crystal & symmetry & system & functional & remark & result \\
\hline
Al1 Ti2 & P6$_{3}$/mmc & - & PBEsol & - & lowest optical phonon at the zone centre (negative if imaginary) 124.7 cm⁻¹ \\
germanium carbide (GeC) & P4$_{2}$/mnm & - & HSE06 & - & lowest optical phonon at the zone centre (negative if imaginary) 85.39 cm⁻¹ \\
ordered Mg$_{0.5}$Hg$_{0.5}$GeAs$_{1.5}$P$_{0.5}$ & P1 & - & PET-OMAD-S+D3(BJ) (machine-learned potential) & - & lowest optical phonon at the zone centre (negative if imaginary) 32.10 cm⁻¹ \\
ordered PbS$_{0.25}$Se$_{0.5}$Te$_{0.25}$ & P2/m & -0.8% biaxial strain parallel to (001) & r²SCAN & - & lowest optical phonon at the zone centre (negative if imaginary) -51.53 cm⁻¹ \\
LaInSe3 & Pnma & - & PBEsol & - & lowest optical phonon at the zone centre (negative if imaginary) 38.87 cm⁻¹ \\
TaMoCoPt & Pmmm & - & PET-OMat-S (machine-learned potential) & - & lowest optical phonon at the zone centre (negative if imaginary) 113.3 cm⁻¹ \\
Ge2 Ni2 Pt1 Ru1 & P4mm & - & PET-OMat-S (machine-learned potential) & - & lowest optical phonon at the zone centre (negative if imaginary) 84.19 cm⁻¹ \\
Mo1 N6 Ta5 & P-62m & - & PBEsol & - & lowest optical phonon at the zone centre (negative if imaginary) 150.7 cm⁻¹; resistivity from phonons at 300 K (in the basal plane) 24.95 μΩ cm; resistivity from phonons at 300 K (along c) 27.51 μΩ cm; electron-phonon coupling constant λ 0.296; electrons' mean free path at 300 K 9.958 nm \\
GaB3N3P & R3m & - & PET-OMat-S (machine-learned potential) & - & lowest optical phonon at the zone centre (negative if imaginary) 131.5 cm⁻¹ \\
Sr2ZrTiO6 & Pm & - & PBEsol & - & lowest optical phonon at the zone centre (negative if imaginary) 53.80 cm⁻¹ \\
LaSc2NS2 & P-3m1 & - & MACE-MPA-0 (machine-learned potential) & - & lowest optical phonon at the zone centre (negative if imaginary) 93.19 cm⁻¹ \\
Hf1 N2 Zn1 & I-42d & +0.8% biaxial strain parallel to (001) & r²SCAN+D3(BJ) & - & lowest optical phonon at the zone centre (negative if imaginary) 138.7 cm⁻¹; mean electronic relative permittivity 6.262; long-wavelength refractive index (mean over directions) 2.502; birefringence (extraordinary less ordinary index) 0.042 \\
Co1 Ir3 W2 & R-3m & - & PBEsol & not the ground state & lowest optical phonon at the zone centre (negative if imaginary) -114.7 cm⁻¹ \\
Au3 K1 Na2 P1 Sb1 & R3m & - & r²SCAN & - & lowest optical phonon at the zone centre (negative if imaginary) 32.88 cm⁻¹ \\
As1 Co2 Sb1 Te2 & P2$_{1}$ & - & r²SCAN & - & lowest optical phonon at the zone centre (negative if imaginary) 99.37 cm⁻¹ \\
Cl4 Hg1 Pb2 & C2/m & - & r²SCAN & - & lowest optical phonon at the zone centre (negative if imaginary) 13.57 cm⁻¹ \\
O6 Pb1 Sc2 Sn1 & R3 & +1% biaxial strain parallel to (0001) & HSE06 & - & lowest optical phonon at the zone centre (negative if imaginary) 77.62 cm⁻¹ \\
ordered CsSi$_{0.5}$Ge$_{0.5}$H$_{3}$ & Pm & - & PBEsol & - & lowest optical phonon at the zone centre (negative if imaginary) 34.48 cm⁻¹; mean electronic relative permittivity 3.753; long-wavelength refractive index (mean over directions) 1.937 \\
HfPb2 & Cmcm & - & r²SCAN & - & lowest optical phonon at the zone centre (negative if imaginary) 38.85 cm⁻¹ \\
C1 Hf3 N3 Ru1 & Pm-3m & using the Hf$_{3}$ZrCN$_{3}$ cell parameters & MACE-MPA-0 (machine-learned potential) & - & lowest optical phonon at the zone centre (negative if imaginary) -90.60 cm⁻¹ \\
Ca1 Ga6 Pt1 & P4/mmm & - & MACE-MPA-0 (machine-learned potential) & - & lowest optical phonon at the zone centre (negative if imaginary) 44.89 cm⁻¹ \\
NiAs-type MgSe & P63/mmc & - & PBEsol & - & lowest optical phonon at the zone centre (negative if imaginary) 125.9 cm⁻¹; mean lattice thermal conductivity at 300 K 5.025 W/(m K); lattice thermal conductivity across the c axis at 300 K 4.363 W/(m K); lattice thermal conductivity along the c axis at 300 K 6.349 W/(m K); mean lattice thermal conductivity at 300 K with a single isotope of each element 5.183 W/(m K) \\
RhGa2 & I4/mcm & - & PET-OMAD-S (machine-learned potential) & - & lowest optical phonon at the zone centre (negative if imaginary) 63.31 cm⁻¹ \\
Ge1 Li2 S2 Se2 Sr1 & Fmm2 & - & HSE06 & - & lowest optical phonon at the zone centre (negative if imaginary) 83.25 cm⁻¹ \\
Pt1 S2 Se2 Sn1 & P-3m1 & -1% biaxial strain parallel to (0001) & rev-vdW-DF2 & - & lowest optical phonon at the zone centre (negative if imaginary) 29.61 cm⁻¹ \\
Na2GeN2 & I4/mmm & -1.5% biaxial strain in the (100) plane & r²SCAN & - & lowest optical phonon at the zone centre (negative if imaginary) 90.48 cm⁻¹ \\
I6 Li2 Ti1 & R-3 & using the Li$_{2}$HfI$_{6}$ cell parameters & rVV10 & - & lowest optical phonon at the zone centre (negative if imaginary) 45.04 cm⁻¹ \\
ordered NaInTe$_{0.5}$Se$_{1.5}$ & C2 & using the Ag$_{2}$In$_{2}$TeSe$_{3}$ cell parameters & r²SCAN & - & lowest optical phonon at the zone centre (negative if imaginary) 22.01 cm⁻¹ \\
InAl5As3P3 & P3m1 & -3% biaxial strain in the (0001) plane & PBEsol & - & lowest optical phonon at the zone centre (negative if imaginary) 34.28 cm⁻¹ \\
Al2 Mo1 Ni1 & Fm-3m & +3% biaxial strain parallel to (001) & EAM (force field) & - & lowest optical phonon at the zone centre (negative if imaginary) 163.8 cm⁻¹ \\
gallium arsenide (GaAs) & P4$_{2}$/mnm & - & AM05 & - & lowest optical phonon at the zone centre (negative if imaginary) 28.02 cm⁻¹ \\
Si2 W1 Zr2 & P4/mbm & - & PBEsol & - & lowest optical phonon at the zone centre (negative if imaginary) 97.70 cm⁻¹; resistivity from phonons at 300 K (in the basal plane) 34.97 μΩ cm; resistivity from phonons at 300 K (along c) 37.19 μΩ cm; electron-phonon coupling constant λ 0.209; electrons' mean free path at 300 K 9.845 nm \\